Calculated properties

AuCd2InSe4 (space group Cm, monoclinic) by GGA-PBEsol -> formation energy -0.4 eV per atom
Al4AsBi3 (space group Pmm2, orthorhombic) by HSE06 hybrid DFT -> formation energy -0.1 eV per atom
Ca5Mg (space group P-6m2, hexagonal) by r2SCAN+SOC -> formation energy 0.0 eV per atom
chalcopyrite CuInSe2 by GGA-PBEsol -> formation energy -0.4 eV per atom [observed: formation enthalpy -200 kJ/mol]
InGaAl2Sb4 (space group Pmm2, orthorhombic) by r2SCAN meta-GGA -> formation energy -0.2 eV per atom
PtIrAl2 (space group Fm-3m, cubic) by GGA-PBEsol -> formation energy -0.9 eV per atom
ZrAu2 (space group I4/mmm) by r2SCAN meta-GGA -> formation energy -0.6 eV per atom
Ni3PdSi8 (space group Pm-3m, cubic) by GGA-PBEsol -> formation energy -0.4 eV per atom
HfTiMoPt (space group I4/mmm, tetragonal) by HSE06 hybrid DFT -> formation energy -0.6 eV per atom
ZrWS2Te2 (space group P3m1, trigonal) by r2SCAN+rVV10 -> formation energy -0.8 eV per atom
Ga3B2P5 (space group Imm2, orthorhombic) by r2SCAN meta-GGA -> formation energy -0.3 eV per atom
Y2Ga2AlN5 (space group R3m) by r2SCAN+D3(BJ) -> formation energy -1.1 eV per atom
HfZrTa2Si2 (space group I4mm, tetragonal) by rVV10 -> formation energy -0.6 eV per atom
HfNbMoN3 (space group P312, trigonal) by r2SCAN+rVV10 -> formation energy -1.2 eV per atom
Ti6Mo2Cu3Ni (space group I4mm, tetragonal) by MS-B86bl (remark: doubtful: it includes the strain energy of another functional's geometry) -> formation energy -0.2 eV per atom
ZrIn2Ga (space group P4/mmm) by DFT-LDA (remark: doubtful: it includes the strain energy of another functional's geometry) -> formation energy -0.3 eV per atom